Computed values

| Formula | Space group | System | Functional | Result |
|---|---|---|---|---|
| CsKNbVN4 | Pmm2, orthorhombic | SL with (m, n) = (2, 2) | HSE06 | mean electron mass 0.37 electron masses |
| NbAg | Cmme, orthorhombic | - | PBEsol | energy of formation 0.07 eV per atom |